DFT results

We ran PET-OMAD-S (machine-learned potential) on low-temperature monoclinic BaBiO3 (P21/c) (+1% biaxial strain in the (001) plane) and found that its energy relative to the unstrained cell is 2.098 meV/atom and its mean in-plane stress, positive in tension is 2.025 GPa.
We ran PET-OMat-S (machine-learned potential) on PdTe2 (P-3m1) (+1.5% biaxial strain in the (10-10) plane) and found that its energy relative to the unstrained cell is 2.703 meV/atom and its mean in-plane stress, positive in tension is 1.112 GPa.
When UFe3B2 (P6/mmm, No. 191) (+3% biaxial strain in the (0001) plane) is calculated with CHGNet 0.3.0 (machine-learned potential), the energy relative to the unstrained cell is 11.07 meV/atom and the mean in-plane stress, positive in tension is 5.683 GPa.
When SrCaMg4Al4N8 (P1, No. 1) (+0.75% biaxial strain in the (001) plane) is calculated with DFT-PBEsol, the energy relative to the unstrained cell is 1.045 meV/atom and the mean in-plane stress, positive in tension is 1.930 GPa.
We ran MACE-MPA-0 (machine-learned potential) on CrRhPtPd (P4mm, No. 99) (-1.5% biaxial strain in the (100) plane) and found that its energy relative to the unstrained cell is 9.066 meV/atom and its mean in-plane stress, positive in tension is -6.834 GPa.
When Ta2MnPd9 (I4/mmm, No. 139) (-1.2% uniaxial strain along [100]) is calculated with MACE-MPA-0 (machine-learned potential) (remark: not the ground state), the energy relative to the unstrained cell is 1.887 meV/atom and the uniaxial stress, positive in tension is -3.330 GPa.
We ran PET-MAD-S 1.6+D3(BJ) (machine-learned potential) on GaBN2 (P-4m2) (+2% uniaxial strain along [110]) and found that its energy relative to the unstrained cell is 3.335 meV/atom and its uniaxial stress, positive in tension is 6.583 GPa.
We ran MACE-MPA-0 (machine-learned potential) on U2Co3Si (P63/mmc) (+3.6% biaxial strain in the (0001) plane) and found that its energy relative to the unstrained cell is 32.25 meV/atom and its mean in-plane stress, positive in tension is 9.416 GPa.
We ran PET-OMat-S (machine-learned potential) on Hf5Ge3 (P6_3/mcm, No. 193) (-0.5% biaxial strain in the (0001) plane) and found that its energy relative to the unstrained cell is 0.950 meV/atom and its mean in-plane stress, positive in tension is -1.609 GPa.
When SrLaAgSe3 (C2/m, No. 12) (-1.5% biaxial strain in the (010) plane) is calculated with DFT-r2SCAN, the energy relative to the unstrained cell is 3.545 meV/atom and the mean in-plane stress, positive in tension is -1.314 GPa.
We ran DFT-r2SCAN on AlAu3O6 (C2/m, No. 12) (-0.5% uniaxial strain along [010]) and found that its energy relative to the unstrained cell is 0.294 meV/atom and its uniaxial stress, positive in tension is -1.193 GPa.
When Ti2Sn (P63/mmc) (-1.5% uniaxial strain along [11-20]) is calculated with HISS, the energy relative to the unstrained cell is 2.578 meV/atom and the uniaxial stress, positive in tension is -3.009 GPa.